When Ba2RuNbO6 (I4/mmm) is calculated with GGA-PBEsol, the volume is 13.1 Å^3/atom.
When Cd3SeTe2 (I4/mmm) is calculated with GGA-PBEsol, the volume is 25.6 Å^3/atom.